Calculated properties

aqueous [Pb(C3H4N2)(OH)(H2O)2]⁺, distorted seesaw, singlet, ligand bound by 1 ring N, protonated at ring N; ligand, in any protonation state: pyrazole
functional: B3LYP-D4/C-PCM with no outer waters
bond length r(O-H) at the H bearing the most positive charge: 0.971 Å
zero-point energy correction: 344.2 kJ/mol
coordination number of lead: 4

SrTiO3 crystallized in a perovskite lattice, coherent epitaxial (001) film on SrVO3 substrate, space group I4cm, axes a_pc ≤ b_pc
functional: PBEsol
remark: the same calculation in PBEsol on the r2SCAN+rVV10 structure missed its lab check
optical dielectric constant ε_opt (E ∥ a): 6.22
b-axis optical permittivity: 6.22
ε_∞ along c: 5.72